Computed values

When YEuGe₂O₇ (C2) is calculated with r2SCAN meta-GGA, the NV (300 K) is 4.3e+20 per cm³, the E(VB) − E(VB−1) in the spin channel of the valence-band maximum is 0.06 eV and the absolute energy difference between the majority- and minority-spin VBMs is 0.45 eV.
When MgMnCr4Se8 (F-43m) is calculated with r2SCAN meta-GGA, the NV (300 K) is 1.6e+20 per cm³, the E(VB) − E(VB−1) in the spin channel of the valence-band maximum is 0.00 eV and the absolute energy difference between the majority- and minority-spin VBMs is 0.58 eV.
We ran r2SCAN meta-GGA on MnCuK₂S₄ (Fddd) and found that its NV (300 K) is 1.3e+20 per cm³, its E(VB) − E(VB−1) in the spin channel of the valence-band maximum is 0.00 eV and its absolute energy difference between the majority- and minority-spin VBMs is 0.18 eV.
When Mn₂Na₁₄O₉ (P-3) is calculated with r2SCAN+U, the NV (300 K) is 2.5e+21 per cm³, the E(VB) − E(VB−1) in the spin channel of the valence-band maximum is 0.00 eV and the absolute energy difference between the majority- and minority-spin VBMs is 1.21 eV.
We ran r2SCAN meta-GGA on Rb3MnH8 (P63mc) and found that its NV (300 K) is 7.4e+20 per cm³, its E(VB) − E(VB−1) in the spin channel of the valence-band maximum is 0.48 eV and its absolute energy difference between the majority- and minority-spin VBMs is 0.00 eV.
When NiBaLiF₆ (Cc) is calculated with r2SCAN+U, the NV (300 K) is 5.7e+20 per cm³, the E(VB) − E(VB−1) in the spin channel of the valence-band maximum is 0.00 eV and the absolute energy difference between the majority- and minority-spin VBMs is 0.83 eV.
We ran r2SCAN+rVV10 on PuNpLi₂Br₈ (P-1) and found that its NV (300 K) is 3.1e+20 per cm³, its E(VB) − E(VB−1) in the spin channel of the valence-band maximum is 0.05 eV and its absolute energy difference between the majority- and minority-spin VBMs is 1.74 eV.
We ran r2SCAN+U on NiBiSr₂O₆ (I4/m) and found that its NV (300 K) is 1.4e+19 per cm³, its E(VB) − E(VB−1) in the spin channel of the valence-band maximum is 0.55 eV and its absolute energy difference between the majority- and minority-spin VBMs is 0.64 eV.
We ran r2SCAN+U+rVV10 on C₁₂H₁₈Fe₃N₄O₁₈ (P-1) and found that its NV (300 K) is 9.2e+20 per cm³, its E(VB) − E(VB−1) in the spin channel of the valence-band maximum is 0.00 eV and its absolute energy difference between the majority- and minority-spin VBMs is 0.27 eV.
We ran r2SCAN meta-GGA on V₄AcGd₃O₁₆ (C222) and found that its NV (300 K) is 8.7e+20 per cm³, its E(VB) − E(VB−1) in the spin channel of the valence-band maximum is 0.00 eV and its absolute energy difference between the majority- and minority-spin VBMs is 0.01 eV.
When Tl₂RbF₈ (C2/m) is calculated with r2SCAN meta-GGA, the NV (300 K) is 2.4e+20 per cm³, the E(VB) − E(VB−1) in the spin channel of the valence-band maximum is 0.04 eV and the absolute energy difference between the majority- and minority-spin VBMs is 0.04 eV.
We ran r2SCAN+U on V₂MnBaO₈ (C2/m) and found that its NV (300 K) is 2.1e+20 per cm³, its E(VB) − E(VB−1) in the spin channel of the valence-band maximum is 0.11 eV and its absolute energy difference between the majority- and minority-spin VBMs is 0.00 eV.
When Li₃MnVP₄O₁₄ (P1) is calculated with r2SCAN+U, the NV (300 K) is 3e+20 per cm³, the E(VB) − E(VB−1) in the spin channel of the valence-band maximum is 0.10 eV and the absolute energy difference between the majority- and minority-spin VBMs is 1.59 eV.
We ran r2SCAN+U on WInO₄ (Cmmm) and found that its NV (300 K) is 5.6e+19 per cm³, its E(VB) − E(VB−1) in the spin channel of the valence-band maximum is 1.77 eV and its absolute energy difference between the majority- and minority-spin VBMs is 1.45 eV.
When Mg₃Mn₃O₁₀B₂ (P1) is calculated with r2SCAN+U, the NV (300 K) is 3e+20 per cm³, the E(VB) − E(VB−1) in the spin channel of the valence-band maximum is 0.56 eV and the absolute energy difference between the majority- and minority-spin VBMs is 0.01 eV.
We ran r2SCAN+U on MoHoSr₂O₆ (P2₁/c) and found that its NV (300 K) is 2.3e+20 per cm³, its E(VB) − E(VB−1) in the spin channel of the valence-band maximum is 0.00 eV and its absolute energy difference between the majority- and minority-spin VBMs is 1.82 eV.